Within PBEsol on r2SCAN geometries, a K substitutional on Mo in CMo (No. 187) (chemical potentials bounded by the elemental phases or spontaneous vacancy formation, competing compounds not considered) (remark: not checked against measurements) is found to have a dissolution energy of K from bulk K (Mo-rich) of 10.18 eV and a dissolution energy of K from bulk K (C-rich) of 9.73 eV.
La on Au's site in Au (Fm-3m) was studied in r²SCAN (remark: not checked against measurements), where its La defect formation energy (reference: elemental bulk La) equals -1.82 eV.
A Zn substitutional on Mo in Mo3Si (No. 223) was studied in RPBE on r2SCAN geometries (remark: not checked against measurements), where its Zn impurity formation energy, referenced to bulk Zn and bulk Mo equals 1.87 eV.
Within PBEsol on r2SCAN geometries, an Al substitutional on Rh in RhSi (No. 62) (remark: not checked against measurements) is found to have an Al impurity formation energy, referenced to bulk Al and bulk Rh of 1.75 eV.
Within r²SCAN, an extra Mn atom in fluorosilicate glass (SiOF) with 7% F (charge 0, mean over cells' lowest sites) (remark: not checked against measurements; the glass is a bond-switching model) is found to have a solution energy with respect to elemental bulk Mn of 2.02 eV and an insertion energy relative to an isolated Mn atom of -1.20 eV.
A Nb substitutional on Si in Ni2Si (No. 62) was studied in RPBE on r2SCAN geometries (remark: not checked against measurements), where its Nb impurity formation energy, referenced to bulk Nb and bulk Si equals 1.73 eV.
Within RPBE on r2SCAN geometries, Ge on Al's site in Ru2Al3 (I4/mmm) (the lowest of the inequivalent sites) (remark: not checked against measurements) is found to have a Ge impurity formation energy, referenced to bulk Ge and bulk Al of 0.56 eV.
Within PBEsol on r2SCAN geometries, a Cr substitutional on vanadium in NV2 (No. 162) (remark: not checked against measurements) is found to have a Cr impurity formation energy, referenced to bulk Cr and bulk V of 0.91 eV.
Within PBEsol on r2SCAN geometries, a Pt substitutional on Ti in B2Ti (No. 191) (remark: not checked against measurements; may not be converged with the cell's size) is found to have a Pt impurity formation energy, referenced to bulk Pt and bulk Ti of 5.92 eV.
amorphous GeO2 with one added Ir atom (in charge state +3, EF = (E_VBM + E_CBM)/2, averaged over the most favourable site per cell) was studied in PBEsol on r2SCAN geometries (remark: not checked against measurements; a learned potential made the glass), where its solution energy with respect to elemental bulk Ir equals 5.01 eV and its insertion energy relative to an isolated Ir atom equals -3.36 eV.
A Li substitutional on Rh in AlRh (No. 221) was studied in optB86b-vdW on r2SCAN geometries (remark: not checked against measurements), where its Li impurity formation energy, referenced to bulk Li and bulk Rh equals 1.61 eV.
A Mo substitutional on Hf in B2Hf (No. 191) was studied in RPBE on r2SCAN geometries (remark: not checked against measurements; may not be converged with the cell's size), where its Mo impurity formation energy, referenced to bulk Mo and bulk Hf equals 2.30 eV.
Within RPBE on rescaled r2SCAN geometries, Br at an interstitial site in CoSi (No. 198) (lowest-energy site, Br coordinated by 3 Co and 3 Si, host Co atoms pushed off their lattice sites, referenced to Br2 gas) (remark: not checked against measurements; the small cell strains the interstitial, raising its energy) is found to have a solution energy without ZPE correction of 10.26 eV and a dissolution energy with r2SCAN zero-point correction of 10.29 eV.
Within HSE06 on r2SCAN geometries, an added Be atom in a-SiN:H (H content 20 at.%) (in charge state +2, EF = (E_VBM + E_CBM)/2, averaged over the most favourable site per cell) (remark: not checked against measurements; the glass is a bond-switching model) is found to have an insertion energy relative to an isolated Be atom of -3.31 eV.
an extra Mo atom in amorphous Y2Si2O7 (charge +2, Fermi level at mid-gap, mean over cells' lowest sites) was studied in r2SCAN+rVV10 on r2SCAN geometries (remark: not checked against measurements; a learned potential made the glass), where its solution energy with respect to elemental bulk Mo equals 2.20 eV and its insertion energy relative to an isolated Mo atom equals -3.79 eV.
an extra Mg atom in amorphous Si4O5N2 (charge 0, mean over cells' lowest sites) was studied in HSE06 on r2SCAN geometries (remark: not checked against measurements; a learned potential made the glass), where its insertion energy relative to an isolated Mg atom equals -1.92 eV.
P at an interstitial site in Ni3Si (No. 221) (most stable position, P coordination: 6 Ni + 2 Si, P source: P2(g)) was studied in r²SCAN (remark: not checked against measurements; the small cell strains the interstitial, raising its energy), where its solution energy without ZPE correction equals 1.99 eV and its zero-point-corrected energy of solution ΔE_sol equals 2.04 eV.
Be on Sc's site in ScAl (Pm-3m) (rich limits set by the pure elements or spontaneous vacancies, ignoring other compounds) was studied in optB86b-vdW on r2SCAN geometries (remark: not checked against measurements; may not be converged with the cell's size), where its dissolution energy of Be from bulk Be (Sc-rich) equals 1.65 eV and its dissolution energy of Be from bulk Be (Al-rich) equals 0.70 eV.
C bound to the Co vacancy in CoTi (No. 221) (C coordinated by 2 Co and 4 Ti, vacancy formation energy included, C from CH4 releasing H2, removed Co referenced to elemental Co) was studied in r²SCAN (remark: not checked against measurements; run without spin, though r2SCAN and PBEsol would make the crystal ferromagnetic; a site further from the vacancy may bind it more), where its solution energy without ZPE correction equals 0.98 eV and its zero-point-corrected energy of solution ΔE_sol equals 0.43 eV.
Within RPBE on r2SCAN geometries, a La substitutional on Si in SiTi (No. 62) (remark: not checked against measurements) is found to have a La impurity formation energy, referenced to bulk La and bulk Si of 4.94 eV.
O bound to the Zr vacancy in CZr (No. 225) (O coordination: 5 Zr, host C off-site, includes vacancy creation, reference states: gaseous O2 for O, pure element for removed Zr) was studied in RPBE on rescaled r2SCAN geometries (remark: not checked against measurements), where its solution energy without ZPE correction equals 2.26 eV and its dissolution energy with r2SCAN zero-point correction equals 2.29 eV.
Within HSE06 on r2SCAN geometries, amorphous InGaZnO4 with one added Hf atom (in charge state +4, EF = (E_VBM + E_CBM)/2, averaged over the most favourable site per cell) (remark: not checked against measurements; a learned potential made the glass) is found to have an insertion energy relative to an isolated Hf atom of -15.66 eV.
Within HSE06 on r2SCAN geometries, amorphous La2O3 with one added Rh atom (in charge state -1, EF = (E_VBM + E_CBM)/2, averaged over the most favourable site per cell) (remark: not checked against measurements; a learned potential made the glass; the glass settled further in some cells) is found to have an insertion energy relative to an isolated Rh atom of -2.47 eV.
Within RPBE on r2SCAN geometries, an Y substitutional on Nb in Al3Nb (No. 139) (remark: not checked against measurements) is found to have an Y impurity formation energy, referenced to bulk Y and bulk Nb of 1.23 eV.
Cl bound to the C vacancy in CTi (No. 225) (Cl with 6 Ti and 12 C neighbors, including C vacancy formation, chemical potentials from gaseous Cl2 for Cl and the pure element for C) was studied in r²SCAN (remark: not checked against measurements), where its solution energy without ZPE correction equals 0.37 eV and its zero-point-corrected energy of solution ΔE_sol equals 0.42 eV.
An Au substitutional on O in IrO2 (No. 136) was studied in r²SCAN (remark: not checked against measurements), where its defect formation energy of dissolved Au, chemical potentials set by bulk Au and O2 equals 7.19 eV.
Within optB86b-vdW on r2SCAN geometries, a Zn substitutional on Mo in AlMo3 (No. 223) (remark: not checked against measurements) is found to have a Zn impurity formation energy, referenced to bulk Zn and bulk Mo of 1.62 eV.
I bound to the Pt vacancy in Al2Pt (No. 225) (I neighboring 8 Al, incl. Pt vacancy formation, μ_I from HI with H2 as product, μ_Pt from pure Pt) was studied in RPBE on rescaled r2SCAN geometries (remark: not checked against measurements), where its solution energy without ZPE correction equals 3.53 eV and its dissolution energy with r2SCAN zero-point correction equals 3.55 eV.
Within r²SCAN, an extra Ga atom in amorphous La2Si2O7 (charge +3, Fermi level at mid-gap, mean over cells' lowest sites) (remark: not checked against measurements; a learned potential made the glass) is found to have a solution energy with respect to elemental bulk Ga of -0.51 eV and an insertion energy relative to an isolated Ga atom of -3.35 eV.
Within HSE06 on r2SCAN geometries, amorphous Al3O3N with one added Ga atom (in charge state +3, EF = (E_VBM + E_CBM)/2, averaged over the most favourable site per cell) (remark: not checked against measurements; a learned potential made the glass) is found to have an insertion energy relative to an isolated Ga atom of -1.08 eV.
An In substitutional on N in N3Nb4 (No. 139) (lowest-energy inequivalent site, rich limits bounded by the elemental phases or spontaneous vacancy formation, competing compounds not considered) was studied in optB86b-vdW on r2SCAN geometries (remark: not checked against measurements), where its dissolution energy of In from bulk In (Nb-rich) equals 7.27 eV and its dissolution energy of In from bulk In (N-rich) equals 9.95 eV.
Within r²SCAN, Cd on Si's site in IrSi (Pnma) (remark: not checked against measurements) is found to have a Cd impurity formation energy, referenced to bulk Cd and bulk Si of 2.81 eV.